DFT results

Formula, Case, Functional, Remark, Shortest distance from the molecule's F to the surface's W [Å], Elongation of the molecule's most stretched Mo-F bond on adsorption [%], Net Bader charge of the adsorbed molecule [e]
W(110) surface covered by half a monolayer of oxygen on triply coordinated sites in a (2×1) pattern, "MoF6 adsorbed, in-plane cell area 1.13 nm²", r²SCAN+rVV10, includes a rearrangement of the surface, 2.06, 16, -1.34